Calculated properties

When filled skutterudite CeRu4Sb12 is calculated with r²SCAN, the asymmetry parameter η of the Sb EFG tensor is 0.40, the size of the Sb NMR quadrupolar coupling C<sub>Q</sub> is 249 MHz and the highest zero-field quadrupole resonance frequency of the Sb nuclei is 72.6 MHz.
We ran r²SCAN on ZnInGa<sub>6</sub> [Pmm2] and found that its EFG V<sub>zz</sub> (Zn) is 0.19 ×10²¹ V/m², its asymmetry parameter η of the Zn EFG tensor is 0.16, its size of the Zn NMR quadrupolar coupling C<sub>Q</sub> is 0.564 MHz, its highest zero-field quadrupole resonance frequency of the Zn nuclei is 0.168 MHz, its EFG V<sub>zz</sub> (In) is -4.52 ×10²¹ V/m² and its asymmetry parameter η of the In EFG tensor is 0.16.
When Cs<sub>2</sub>SeF<sub>6</sub> [P-3m1] is calculated with r²SCAN shifted to the HSE06 gap, the direct absorption onset at α = 1 μm⁻¹ is 5.75 eV, the calculated energy difference ΔE (absorption onset minus band gap) is 0.26 eV, the direct absorption onset at α = 10 μm⁻¹ is 5.75 eV, the α<sub>dir</sub>(589 nm) is 0.00 per μm and the limiting efficiency of a 0.5-micrometre-thick solar cell based on the direct absorption spectrum is 0.0 %.
When WNi4Pt4 [I4/mmm] is calculated with r²SCAN, the unscreened Drude plasma energy is 4.54 eV, the lowest principal unscreened plasma frequency is 4.10 eV, the negative of the ratio of the real to the imaginary part of the permittivity at 633 nm is 0.23, the solar energy absorption of an opaque layer is 31 %, the visible light transmittance of a 10 nm film is 11 % and the width of the photon-energy range with hyperbolic dispersion is 0.00 eV.
We ran r²SCAN on ScRh<sub>3</sub>B<sub>2</sub> [P6/mmm] and found that its Sc 3d electron count per atom (filled states) is 1.7, its mean energy of the filled scandium 3d states measured from the Fermi level is -2.21 eV, its Rh 4d electron count per atom (filled states) is 8.2, its mean energy of the filled rhodium 4d states measured from the Fermi level is -3.75 eV, its B 2p electron count per atom (filled states) is 2.4 and its mean energy of the filled boron 2p states measured from the Fermi level is -4.94 eV.
We ran r²SCAN+U on Ca<sub>2</sub>FeO<sub>4</sub> [I4/mmm] and found that its imaginary dielectric function ε<sub>2</sub> (interband only) at 0.5 eV is 4.1, its imaginary dielectric function ε<sub>2</sub> (interband only) at 0.75 eV is 2.6, its imaginary dielectric function ε<sub>2</sub> (interband only) at 1 eV is 2.2, its imaginary dielectric function ε<sub>2</sub> (interband only) at 1.25 eV is 1.5, its imaginary dielectric function ε<sub>2</sub> (interband only) at 1.5 eV is 0.92 and its imaginary dielectric function ε<sub>2</sub> (interband only) at 2 eV is 0.92.
When W2Pd9Cu [P4/mmm] is calculated with r²SCAN, the largest spin magnetic moment in an atom-centered sphere is 0.36 μ_B.
We ran r²SCAN+rVV10 on BaSrSn<sub>2</sub>Se<sub>4</sub> [P2/m] and found that its C<sub>44</sub> is 40.2 GPa, its C<sub>55</sub> is 40.4 GPa, its C<sub>66</sub> is 27.1 GPa, its C<sub>15</sub> is -16.7 GPa, its C<sub>25</sub> is 17.0 GPa and its C<sub>35</sub> is 0.1 GPa.
When YPtCu [Cmcm] is calculated with r²SCAN, the DOS at the Fermi level (SOC included) is 0.43 per eV per atom and the cohesive energy including spin-orbit coupling is 5.22 eV atom⁻¹.
We ran r²SCAN on Sc<sub>6</sub>Sb<sub>5</sub>Se [C2/m] and found that its bulk modulus B is 72 GPa.
We ran r²SCAN+rVV10 on CsDySnBr<sub>6</sub> [P312] and found that its electron band mass is 1.50 m₀.
When Sr<sub>3</sub>CaSb<sub>2</sub> [Immm] is calculated with r²SCAN+rVV10, the DOS at the Fermi level is 0.21 per eV per atom.
When TiCuAgZn [F-43m] is calculated with r²SCAN, the DOS at the Fermi level is 0.44 per eV per atom.
We ran r²SCAN on NdHg<sub>2</sub> [P6/mmm] and found that its free-carrier plasma frequency is 5.11 eV, its √⟨v_F²⟩ is 6.13 ×10⁵ m/s, its product of electrical resistivity ρ and carrier mean free path λ is 12.3 ×10⁻¹⁶ Ω m², its ħω_p,min is 4.46 eV, its largest principal value of ω<sub>p</sub> is 6.21 eV and its ρ<sub>0λ</sub> along the best axis is 7.87 ×10⁻¹⁶ Ω m².
We ran r²SCAN+U shifted to the HSE06 gap on MgVSi2O6 [C2/c] and found that its direct absorption onset at α = 1 μm⁻¹ is 4.17 eV, its calculated energy difference ΔE (absorption onset minus band gap) is 0.62 eV, its direct absorption onset at α = 10 μm⁻¹ is 7.48 eV, its α<sub>dir</sub>(589 nm) is 0.00 per μm and its limiting efficiency of a 0.5-micrometre-thick solar cell based on the direct absorption spectrum is 0.1 %.
When rock-salt ErS is calculated with r²SCAN, the C<sub>11</sub> is 270 GPa, the C<sub>12</sub> is 29.7 GPa and the C<sub>44</sub> is 25.7 GPa.